First-principles data

The (100) face of Pb5Zr2Ti3O15 (PZT 40/60) [Pmm2, No. 25] (Zr2Ti3O10-terminated, with Pb5O5 beneath, from the bulk band edges) was studied in r2SCAN, where its electron affinity equals 3.1 eV.
Within r2SCAN, the (100) face of InAl4S7 (indium aluminum sulfide) [Pmn21, No. 31] (AlS2-terminated, with AlS beneath, from the bulk band edges) is found to have an electron affinity of 5.2 eV.
Within HSE06, the (311) face of Sr2AlSbO6 [Fm-3m, No. 225] (terminated by a half layer of Sb, with SrO3 beneath, from the bulk band edges) is found to have an electron affinity of 2.0 eV.
Within HSE06, the (110) face of rock salt caesium fluoride (terminated by a half layer of CsF, with CsF beneath, from the bulk band edges) is found to have an electron affinity of -0.5 eV.